Computed values

Ni2ScNbO6 in #146 | r2SCAN+U | calculated minimum direct band gap 3.50 eV
Gd2Mg2O5 in P-1 | r²SCAN | mean atomic volume 13.2 Å³/atom
RbOs(BO3)2 in #148 | HSE | calculated VBM–CBM gap 2.48 eV
Ca4Mg3H14 in P-62m | r²SCAN | enthalpy of formation -0.50 eV per atom
Ti7Mn8Ga in #221 | r²SCAN | max. atomic moment 2.45 μB | Js 0.52 T | magnitude of the spin polarisation P at the Fermi energy 43 %
Ni2IrO5 in #9 | r2SCAN+U | mean atomic volume 10.4 Å³/atom
NbRh2Pd in R-3m, (10-11) surface | r²SCAN | surface energy per unit area 2.34 J/m²
Cu2ZrO4 in #88 | HSE | mean atomic volume 10.1 Å³/atom